When monoclinic K$_2$S$_2$O$_5$ (space group P2$_1$/m) is calculated with HSE, the minimum atomic pair distance r$_{min}$ is 1.465 Å.
When monoclinic Ca$_2$Ti$_3$O$_8$ (space group C2/m) is calculated with HSE, the minimum atomic pair distance r$_{min}$ is 1.887 Å.
When monoclinic Ga$_2$PSb (space group C2/m) is calculated with GGA-PBEsol, the minimum atomic pair distance r$_{min}$ is 2.523 Å.
We ran r²SCAN on Zr2Pt2Ga (space group C2/c) and found that its minimum atomic pair distance r$_{min}$ is 2.601 Å.
When monoclinic RuNiGeSi (space group P2$_1$) is calculated with r²SCAN, the minimum atomic pair distance r$_{min}$ is 2.355 Å.
When monoclinic Ni$_2$PtF$_8$ (space group C2/m) is calculated with HSE (remark: not the ground state), the minimum atomic pair distance r$_{min}$ is 1.929 Å.
When monoclinic BaSnO$_3$ (space group C2/c) is calculated with r²SCAN, the minimum atomic pair distance r$_{min}$ is 1.996 Å.
We ran r²SCAN on RbAgHgTe2 (space group C2/m) and found that its minimum atomic pair distance r$_{min}$ is 2.756 Å.
We ran r²SCAN on monoclinic Ca$_2$ZnGa$_6$ (space group C2/m) and found that its minimum atomic pair distance r$_{min}$ is 2.612 Å.
When monoclinic Pb$_3$SnS$_4$ (space group C2/m) is calculated with r²SCAN, the minimum atomic pair distance r$_{min}$ is 2.926 Å.
When monoclinic InGaTe$_3$ (space group P2$_1$/c) is calculated with HSE, the minimum atomic pair distance r$_{min}$ is 2.602 Å.
When monoclinic BaCaCuO$_3$ (space group C2/m) is calculated with r²SCAN, the minimum atomic pair distance r$_{min}$ is 1.919 Å.
When monoclinic Au$_3$Sn$_2$Bi (space group P2$_1$/m) is calculated with r²SCAN, the minimum atomic pair distance r$_{min}$ is 2.791 Å.
We ran r²SCAN on monoclinic Mg$_2$IrZn$_2$ (space group C2/c) and found that its minimum atomic pair distance r$_{min}$ is 2.594 Å.
When monoclinic AuAsTe (space group P2$_1$/c) is calculated with GGA-PBEsol, the minimum atomic pair distance r$_{min}$ is 2.528 Å.
When HfZr2Cr2N5 (space group C2/m) is calculated with GGA-PBEsol, the minimum atomic pair distance r$_{min}$ is 2.080 Å.